DFT results

| formula | symmetry | case | functional | remark | result |
|---|---|---|---|---|---|
| cubic AlSb | F-43m | Fe substituting for Al at the Sb core of a 30° Shockley partial, Burgers vector 1/6⟨112⟩, line along ⟨110⟩, glide plane (111), core structure: glide set, with its core atoms paired along the line, one defect per 17.5 Å of line | r²SCAN | not checked against measurements; includes the potential of a charged line, which depends on the cell | (0/-1) transition level above the bulk valence band maximum for the defect at the dislocation core 0.24 eV |
| SiC | F-43m | C vacancy at the Si core of the 90° Shockley partial, Burgers vector 1/6⟨112⟩, line along ⟨110⟩, glide plane (111), core structure: glide set, with the double-period reconstruction, one defect per 12.3 Å of line | r²SCAN | not checked against measurements | (+2/+1) transition level above the bulk valence band maximum for the defect at the dislocation core 0.69 eV; (+1/0) transition level above the bulk valence band maximum for the defect at the dislocation core 0.91 eV; charge transition level ε(+2/+1) in the bulk, relative to the VBM 1.31 eV; charge transition level ε(+1/0) in the bulk, relative to the VBM 1.53 eV |
| cubic InP | F-43m | Be_In at the perfect screw dislocation, Burgers vector 1/2⟨110⟩, line along ⟨110⟩, core structure: glide set, reconstructed with a double period, one defect per 16.7 Å of line | r²SCAN | not checked against measurements | (+1/-1) transition level above the bulk valence band maximum for the defect at the dislocation core 0.66 eV |
| cubic GaAs | F-43m | Ge_Ga at the Ga core of the perfect 60° dislocation, Burgers vector 1/2⟨110⟩, line along ⟨110⟩, glide plane (111), core structure: glide set, with a 5/7 ring and a single period, one defect per 16.0 Å of line | r²SCAN | not checked against measurements; includes the potential of a charged line, which depends on the cell | (+1/-1) transition level above the bulk valence band maximum for the defect at the dislocation core 0.27 eV |
| hexagonal GaN | P6_3mc | Mn substituting for Ga at an a-type threading edge dislocation (TED), Burgers vector 1/3⟨11-20⟩, line along [0001], glide plane (1-100), core structure: 8 ring, one defect per 10.4 Å of line | r²SCAN | not checked against measurements | (+1/-1) transition level above the bulk valence band maximum for the defect at the dislocation core 1.35 eV; charge transition level ε(+2/+1) in the bulk, relative to the VBM 0.42 eV; charge transition level ε(+1/0) in the bulk, relative to the VBM 0.80 eV; charge transition level ε(0/-1) in the bulk, relative to the VBM 1.42 eV |
| cubic AlAs | F-43m | Si substituting for As at the Al core of a 90° Shockley partial, Burgers vector 1/6⟨112⟩, line along ⟨110⟩, glide plane (111), core structure: glide set, with the double-period reconstruction, one defect per 16.1 Å of line | r²SCAN | not checked against measurements | charge transition level ε(0/-1) in the bulk, relative to the VBM 0.19 eV |
| cubic GaSb | F-43m | hydrogen interstitial at the Ga-core 30-degree Shockley partial, Burgers vector 1/6⟨112⟩, line along ⟨110⟩, glide plane (111), core structure: glide set, with its core atoms paired along the line, one defect per 17.3 Å of line | r²SCAN | not checked against measurements | charge transition level ε(+1/-1) in the bulk, relative to the VBM 0.31 eV |
| cubic BAs | F-43m | lithium interstitial at the As-core 90-degree Shockley partial, Burgers vector 1/6⟨112⟩, line along ⟨110⟩, glide plane (111), core structure: glide set, with the double-period reconstruction, one defect per 13.5 Å of line | HSE06 on r2SCAN geometries | not checked against measurements; includes the potential of a charged line, which depends on the cell; an electronic state is unsure | (+1/-2) transition level above the bulk valence band maximum for the defect at the dislocation core 0.48 eV |